Calculated properties

| Compound | Case | Method | Remark | Energy of the crystal that it was cut from relative to the bulk monoclinic (P21/c) phase [meV per cation] |
|---|---|---|---|---|
| a free-standing (111) film of 2 cation layers cut from polar orthorhombic (Pca21) HfO2 | polar axis c, 1×2 cell, with 1 × (O²⁻ added on the positive face and O²⁻ taken off on the negative face) per 90 Å² cell, faces named by its polarization as cut | one-shot HSE06 on r2SCAN+rVV10 orbitals and geometries | not checked against measurements | 71.9 |